| compound | space group | method | remark | result |
|---|---|---|---|---|
| InGa4As4Sb | Imm2, no. 44 | r2SCAN | - | directional harmonic mean hole mass ⟨1/mh*⟩⁻¹ 0.066 mₑ |
| W4S6TeSe | Cm, no. 8 | rVV10 | - | directional harmonic mean hole mass ⟨1/mh*⟩⁻¹ 0.818 mₑ; polycrystalline shear modulus in the Voigt-Reuss-Hill approximation 33.13 GPa; aggregate Young's modulus Y (VRH) 82.25 GPa; largest normal-mode wavenumber at the simulation cell's Brillouin-zone center 396.5 cm^-1; E_mix (ref. W2S3Se and W2S3Te, both Pm) 0.875 meV/atom; isotropic Poisson ratio (VRH) 0.241 |
| MgCdHg2SeTe3 | Cm, no. 8 | r2SCAN | - | directional harmonic mean hole mass ⟨1/mh*⟩⁻¹ 0.171 mₑ; largest normal-mode wavenumber at the simulation cell's Brillouin-zone center 266.8 cm^-1; E_mix (ref. MgCd3SeTe3 and MgHg3SeTe3, both Cm) -3.413 meV/atom |
| Sr2AuN | R-3m | HLE16 | doubtful | directional harmonic mean hole mass ⟨1/mh*⟩⁻¹ 2.820 mₑ |
| SbB3O6 | C2, no. 5 | mTASK | doubtful | directional harmonic mean hole mass ⟨1/mh*⟩⁻¹ 2.583 mₑ |
| Mg2ZnCd3Se3Te3 | Cm, no. 8 | WC | - | directional harmonic mean hole mass ⟨1/mh*⟩⁻¹ 0.206 mₑ |
| InAl3AsSb3 | R3m, no. 160 | TASK | - | directional harmonic mean hole mass ⟨1/mh*⟩⁻¹ 0.217 mₑ |
| Sr2SnSiO6 | P2_1, no. 4 | r2SCAN | - | directional harmonic mean hole mass ⟨1/mh*⟩⁻¹ 3.100 mₑ; largest normal-mode wavenumber at the simulation cell's Brillouin-zone center 995.0 cm^-1 |
| Si3Ge3N8 | Cc, no. 9 | GAM | doubtful | directional harmonic mean hole mass ⟨1/mh*⟩⁻¹ 1.614 mₑ |
| YInSiGeO7 | P1, no. 1 | LDA | doubtful | directional harmonic mean hole mass ⟨1/mh*⟩⁻¹ 2.038 mₑ |
| Rb3NaAuICl2 | Pm, no. 6 | r2SCAN | doubtful | directional harmonic mean hole mass ⟨1/mh*⟩⁻¹ 2.207 mₑ |
| K2Cd2SPo2 | C2/m, no. 12 | r2SCAN | doubtful | directional harmonic mean hole mass ⟨1/mh*⟩⁻¹ 0.607 mₑ |
| InAl3P2Sb2 | C2, no. 5 | r2SCAN | - | directional harmonic mean hole mass ⟨1/mh*⟩⁻¹ 0.266 mₑ |
| CsAg2Cl3 | Immm, no. 71 | LDA | - | directional harmonic mean hole mass ⟨1/mh*⟩⁻¹ 0.849 mₑ |
| Te2P2S | R-3m, no. 166 | rVV10 | - | directional harmonic mean hole mass ⟨1/mh*⟩⁻¹ 0.247 mₑ; polycrystalline shear modulus in the Voigt-Reuss-Hill approximation 24.52 GPa; aggregate Young's modulus Y (VRH) 61.11 GPa; elastic stiffness c11 110.2 GPa; elastic stiffness c12 23.51 GPa |
| MgCdO2 | I-42d | MGGAC | - | directional harmonic mean hole mass ⟨1/mh*⟩⁻¹ 1.112 mₑ |
| LiYPdSn | F-43m | PBEsol | - | directional harmonic mean hole mass ⟨1/mh*⟩⁻¹ 0.259 mₑ; polycrystalline shear modulus in the Voigt-Reuss-Hill approximation 52.32 GPa; aggregate Young's modulus Y (VRH) 132.0 GPa; elastic stiffness c11 138.0 GPa; elastic stiffness c12 69.05 GPa |
| BaAsO3 | R3m, no. 160 | LDA | doubtful | directional harmonic mean hole mass ⟨1/mh*⟩⁻¹ 2.253 mₑ |
| CsCdAs | C2/m, no. 12 | LDA | doubtful | directional harmonic mean hole mass ⟨1/mh*⟩⁻¹ 0.281 mₑ |
| B2NP | P-4m2, no. 115 | mBEEF | - | directional harmonic mean hole mass ⟨1/mh*⟩⁻¹ 0.318 mₑ |
| CdPb2Se3 | P-3m1, no. 164 | rMS-RPBEl | - | directional harmonic mean hole mass ⟨1/mh*⟩⁻¹ 0.375 mₑ |
| KN3 | R-3m | mBJ | doubtful | directional harmonic mean hole mass ⟨1/mh*⟩⁻¹ 3.930 mₑ |
| AgCuCdGeS4 | I-4, no. 82 | LDA | - | directional harmonic mean hole mass ⟨1/mh*⟩⁻¹ 0.188 mₑ |
| Sr2Mg4BiSb3 | Amm2, no. 38 | r2SCAN+rVV10 | doubtful | directional harmonic mean hole mass ⟨1/mh*⟩⁻¹ 0.317 mₑ |